Crystal, Symmetry, Case, Theory, Remark, Specific surface energy [J m-2]
AlCo4Fe, P3m1, (11-20) slab, r2SCAN meta-GGA, -, 2.36
Na2InAlTe4, I-4, (121) surface, r2SCAN+rVV10, -, 0.41
CuDyBaTe3, Cmcm, (010) slab, r2SCAN+rVV10, -, 0.61
HgMgO2, R-3m, (10-11) slab, r2SCAN+rVV10, -, 0.88
Cu4PdDy, F-43m, (331) slab, r2SCAN meta-GGA, -, 1.68
CaTiMo(PO4)3, R3c, (10-14) surface, r2SCAN+U, may be polar, 0.80
Al16Pd7Sc6, Fm-3m, (331) slab, r2SCAN meta-GGA, -, 1.53
rhombohedral double perovskite BiBa2SbO6, -, (11-20) slab, r2SCAN meta-GGA, -, 0.70
PtNb2Zr2, I4/mmm, (001) slab, r2SCAN+rVV10, -, 2.11
PtMg2Sm, Cmcm, (010) slab, r2SCAN meta-GGA, -, 0.95
SnCoMn2, Imm2, (103) slab, r2SCAN meta-GGA, -, 1.12
NbMnLaSrO6, Pc, (111) slab, r2SCAN meta-GGA, -, 1.17
AgRhMg2, P4/mmm, (103) slab, r2SCAN meta-GGA, -, 1.22
InScS3, I41/amd, (001) slab, r2SCAN+rVV10, -, 0.53
Cu3Au-type Pt3Mn, -, (221) slab, r2SCAN meta-GGA, -, 1.99
calcium-ferrite-type SnFeNaO4, -, (001) slab, r2SCAN+U, -, 0.68